## ScAlO3 perovskite (Pnma), Ta substituting for Al, 1 in 8
DFT-PBEsol results
substitution energy E_sub: 4.1 eV

## orthorhombic Ta9VGe6 (Amm2, orthorhombic), neutral Va(Ta) defect (next to 5 Ge, 8 Ta and 2 V), 32-atom cell, from the pure elements
PET-OMat-S (machine-learned potential) results
defect formation enthalpy ΔH_f: 1.7 eV

## monoclinic K2NaGa3Te6 (C2/m, monoclinic)
OFR2 results
remark: doubtful: it includes the strain energy of another functional's geometry
enthalpy of formation: -0.5 eV/atom

## tetragonal Mg14InSn (P4/mmm, tetragonal), neutral v(Mg) defect (site 1 of 5), 32-atom cell
DFT-HSE06 results
remark: doubtful
density of states within about 0.4 eV of the Fermi energy: 0.335 states/eV per atom

## Ca4AlSn3 (I4/mcm), (101) surface, 13.3 Å film
DFT-HSE06 results
remark: doubtful: it includes the strain energy of another functional's geometry
γ_surf: 0.8 J/m²

## (10-11)-oriented rhombohedral Ir2CuAl4 surface (R-3m, rhombohedral), 10.8 Å film
DFT-PBEsol results
vacuum work function: 4.3 eV

## monoclinic Mo3WPt8 (C2/m, monoclinic)
DFT-PBEsol results
density of states within about 0.4 eV of the Fermi energy: 0.562 states/eV per atom
WPt2–MoPt2 mixing energy (Immm endmembers as reference): -1.082 meV atom⁻¹

## trigonal Zr3CuAl3Si2 (P31m, trigonal), In(Al) defect, 1 in 9
DFT-PBEsol results
density of states within about 0.4 eV of the Fermi energy: 0.418 states/eV per atom